DFT results

monoclinic CdSbO2Cl in P2_1/m, (010) face, 8.0 Å thick layer | r2SCAN | calculated lowest direct bandgap 2.811 eV
orthorhombic Pd10Au2InBi3 in Pmmm | PET-OMAD-S (machine-learned potential) | modulus of rigidity (Hill average) 36.29 GPa | aggregate Young's modulus Y (VRH) 100.3 GPa | Γ-point frequency of the computational cell's topmost phonon branch 170.9 1/cm | mixing energy relative to Pd5AuIn2 and Pd5AuBi2 in the I4/mmm structure -8.037 meV per atom | isotropic Poisson ratio (VRH) 0.382 | polycrystalline longitudinal elastic wave velocity v_l 3.758 km s⁻¹
WFePt2 in I4/mmm, (100) surface, 3.8 Å film | PBEsol | average nearest-neighbor distance 2.534 angstrom | separation of the film's two opposite outermost atomic planes 1.956 angstrom | closest atom–atom distance 2.454 angstrom
tetragonal Co2PdNi2 in I4/mmm, (110) face, 3.6 Å thick layer | r2SCAN | calculated energy band gap 0.0 eV
Nb2MoAl12 in Cm | PBEsol | ΔH_f -0.2 eV per atom
CdI2-type ZrTe2, tantalum substitutional on zirconium (Ta_{Zr}), 1 out of 9 | HSE12 | mean density of states in a window of roughly ±0.4 eV centred on E_F 0.198 states/eV per atom
hexagonal SnAt2 in P6_3mc, free-standing 2D crystal, number of layers: 3 | r2SCAN | ionisation energy 5.4 eV
BaCa2P2 in P-3m1, (10-11) surface, 3.6 Å film | PBEsol | E_surf 0.5 J/m²